Na2Li2Cl3Br (space group P4/mmm) by HSE (remark: doubtful: it includes the strain energy of another functional's geometry) => energy of mixing from Li4Cl3Br and Na4Cl3Br in the Pm-3m structure 28.56 meV/atom